Calculated properties

Q: What does transition-state theory on optB88-vdW//r²SCAN+rVV10 give for the reaction O-[C3H9Si]* + Hf(NEtMe)4 → O-Hf(NEtMe)3* + [C3H9Si]NEtMe (Hf(NEtMe)4 = tetrakis(ethylmethylamido)hafnium) at a full inhibitor layer of (dimethylamino)trimethylsilane (bound by SiMe3(NMe2) + H* → SiC3H9* + C2H7N; 2.8 per nm²) on a-SiO2 with an OH site density of 4.1 sites/nm² (1.45 nm² cell, gas at 10 Pa) (remark: not checked against measurements; a higher saddle may lie on the way; from a constrained structure, not a true saddle; one patch of a glass that a learned potential made; the slab has a lower form; with estimated vibrations)?
A: The base-10 logarithm of the unimolecular rate constant from the adsorbed state in s⁻¹ at 250 °C is -17.4.